Calculated properties

When a neutral Cu vacancy in Ba4IrCuZn2 (space group P-6m2) (32-atom cell) is calculated with optPBE-vdW, the mean density of states in a window of roughly ±0.4 eV centred on E_F is 0.825 states/eV per atom.

When a neutral Ti antisite on the Hf site in HfRh₆Ti (space group P4/mmm) (supercell of 32 atoms) is calculated with HISS, the mean density of states in a window of roughly ±0.4 eV centred on E_F is 0.523 states/eV per atom.

We ran LDA on WAs2 (space group C2/m) and found that its mean density of states in a window of roughly ±0.4 eV centred on E_F is 0.408 states/eV per atom.

We ran GGA-PBEsol on Co2ZrTi2Ge4 (space group C2/m) and found that its mean density of states in a window of roughly ±0.4 eV centred on E_F is 0.666 states/eV per atom and its mixing energy relative to Co₂Ti₃Ge₄ and Co₂Zr₃Ge₄ in the C2/m structure is -26.20 meV/atom.

We ran r²SCAN on Pb replacing Ag in Ag₂BeSnTe₄ (space group I-42m) (1 in every 8 substituted) (remark: doubtful: the average over energy may be far from the value at the Fermi level itself, and can even change the other way) and found that its mean density of states in a window of roughly ±0.4 eV centred on E_F is 0.223 states/eV per atom.

We ran r²SCAN on Fe replacing Ti in Hf₃N₇Ti₂Zr₂ (space group C2/m) (16.7% Fe substitution) and found that its mean density of states in a window of roughly ±0.4 eV centred on E_F is 0.362 states/eV per atom, its DOS spin polarization near E_F is -5.98 %, its M_tot per cell is 3.84 μ_B and its largest local magnetic moment (spin contribution) is 3.211 μ_B.

We ran r²SCAN on Mo replacing Ti (site 1 of 2) in C₂SeSnTi₄ (space group P-6m2) (1 in every 16 substituted) and found that its mean density of states in a window of roughly ±0.4 eV centred on E_F is 0.433 states/eV per atom.

When Hf₂MoSi₂ (space group P4/mbm) is calculated with OFR2, the mean density of states in a window of roughly ±0.4 eV centred on E_F is 0.349 states/eV per atom.

When GaIrO₄ (space group I4₁md) is calculated with HSE06 (remark: doubtful: the average over energy may be far from the value at the Fermi level itself, and can even change the other way), the mean density of states in a window of roughly ±0.4 eV centred on E_F is 0.178 states/eV per atom.

We ran v2-sregTM on neutral C at an interstitial site in InPdTi₂ (space group P4/mmm) (supercell of 32 atoms) (remark: doubtful: the average over energy may be far from the value at the Fermi level itself, and can even change the other way) and found that its mean density of states in a window of roughly ±0.4 eV centred on E_F is 1.096 states/eV per atom.

When beta-N₃U₂ is calculated with v2-sregTM, the mean density of states in a window of roughly ±0.4 eV centred on E_F is 0.838 states/eV per atom, the DOS spin polarization near E_F is 75.81 % and the largest local magnetic moment (spin contribution) is 1.518 μ_B.

We ran HSE06 on Nb replacing Ti in Sn₃SrTi (space group P6₃/mmc) (1 in every 6 substituted) and found that its mean density of states in a window of roughly ±0.4 eV centred on E_F is 0.401 states/eV per atom.

We ran HSE06 on Ag replacing In in AuIn₂La₃MgPt₂ (space group Amm2) (1 in every 8 substituted) and found that its mean density of states in a window of roughly ±0.4 eV centred on E_F is 0.516 states/eV per atom.

When a neutral vacant Ir site (12-fold site) in Ir₅P₂Sc₂ (space group P4/mmm) (supercell of 36 atoms) is calculated with r²SCAN, the mean density of states in a window of roughly ±0.4 eV centred on E_F is 0.372 states/eV per atom.

We ran r²SCAN+SOC on Zn replacing Ga (13-fold site) in Co₂Ga₄RuY (space group R-3m) (1 in every 16 substituted) and found that its mean density of states in a window of roughly ±0.4 eV centred on E_F is 0.568 states/eV per atom.

We ran LDA on MgRh₆W (space group P4/mmm) and found that its mean density of states in a window of roughly ±0.4 eV centred on E_F is 0.870 states/eV per atom.

We ran GGA-PBEsol on a neutral Gd-on-Pd antisite in GdPd2O4 (space group I41/a) (28-atom cell) and found that its mean density of states in a window of roughly ±0.4 eV centred on E_F is 0.493 states/eV per atom, its DOS spin polarization near E_F is 16.56 %, its M_tot per cell is 33.76 μ_B and its largest local magnetic moment (spin contribution) is 6.847 μ_B.

We ran HSE06 on Al₆Co₅Fe (space group Cmmm) and found that its mean density of states in a window of roughly ±0.4 eV centred on E_F is 0.136 states/eV per atom.

We ran HSE06 on a neutral Hf antisite on the Sn site in HfSnZr (space group Pnma) (supercell of 24 atoms) and found that its mean density of states in a window of roughly ±0.4 eV centred on E_F is 0.602 states/eV per atom.

When Si replacing Ga in Cu₃Ga₂Y (space group P6₃/mmc) (1 in every 12 substituted) is calculated with HSE06, the mean density of states in a window of roughly ±0.4 eV centred on E_F is 0.352 states/eV per atom.

When a neutral vacant Pd site (site 1 of 4) in Cr₂Pd₉Sb (space group P4/mmm) (supercell of 24 atoms) is calculated with HSE06, the mean density of states in a window of roughly ±0.4 eV centred on E_F is 0.451 states/eV per atom, the DOS spin polarization near E_F is 13.85 %, the M_tot per cell is 14.47 μ_B and the largest local magnetic moment (spin contribution) is 3.606 μ_B.

We ran optB88-vdW on Zn substituting for Ni in Cr3Ni (space group Pm-3n) (1 in 8) and found that its mean density of states in a window of roughly ±0.4 eV centred on E_F is 1.341 states/eV per atom.

When Ta replacing Zr in InIr₂Zr (space group P4/mmm) (1 in every 8 substituted) is calculated with GGA-PBEsol, the mean density of states in a window of roughly ±0.4 eV centred on E_F is 0.428 states/eV per atom.

When AlGaIn₄Sb₆ (space group Pmm2) is calculated with r²SCAN (remark: doubtful), the mean density of states in a window of roughly ±0.4 eV centred on E_F is 0.433 states/eV per atom.

We ran vdW-DF-C09 on La replacing Ca in Ca₂CuO₃ (space group Immm) (1 in every 10 substituted) and found that its mean density of states in a window of roughly ±0.4 eV centred on E_F is 0.172 states/eV per atom.

When Cu₄GeLa₂Sb₃ (space group P-4m2) is calculated with HSE06, the mean density of states in a window of roughly ±0.4 eV centred on E_F is 0.142 states/eV per atom.

When neutral H at an interstitial site in Rh₂Ti₂Y (space group I4/mmm) (supercell of 25 atoms) is calculated with r²SCAN, the mean density of states in a window of roughly ±0.4 eV centred on E_F is 0.832 states/eV per atom.

We ran GGA-PBEsol on a neutral Ge vacancy in Ti4Si3Ge (space group P2/m) (32-atom cell) and found that its mean density of states in a window of roughly ±0.4 eV centred on E_F is 0.677 states/eV per atom.

When a neutral Sc antisite on the Ga site in Ga₂Sc₅Sn (space group Fmmm) (supercell of 32 atoms) is calculated with r²SCAN+SOC, the mean density of states in a window of roughly ±0.4 eV centred on E_F is 1.013 states/eV per atom.

We ran r²SCAN on In replacing Sb in Ba₆PtSb₂ (space group P31m) (1 in every 6 substituted) and found that its mean density of states in a window of roughly ±0.4 eV centred on E_F is 0.821 states/eV per atom.

We ran rev-vdW-DF2 on Ta2V2GeSi (space group P4mm) and found that its mean density of states in a window of roughly ±0.4 eV centred on E_F is 0.567 states/eV per atom.

When P replacing Se (next to 6 Sn) in Ag₄Se₅Sn₂ (space group P-1) (1 in every 15 substituted) is calculated with N12, the mean density of states in a window of roughly ±0.4 eV centred on E_F is 0.488 states/eV per atom.